Simulation summary

PET-OMat-S (machine-learned potential) predicts that Ca₂PtAu (space group #38) has a cell volume per atom of 24.5 Å³ per atom.